First-principles data

SiC (polytype 3C, space group F-43m, dopant Se, Si-site dopant occupancy 3.12%, concentration 1.5×10²¹ cm⁻³), neutral impurities periodically arranged on sites of -43m symmetry, undoped crystal's r2SCAN cell dimensions, no spin-orbit interaction by r2SCAN meta-GGA (remark: not checked against measurements; another form is close in energy, and other methods may prefer it) → shift of the valence band edge on doping (aligned at the host's cores) -0.097 eV, spectral weight kept by the valence band edge 99 %, share of the valence band edge on Se 0.5 %, shift of the conduction band edge on doping (aligned at the host's cores) -0.168 eV, spectral weight kept by the conduction band edge 97 %, share of the conduction band edge on Se 8.3 %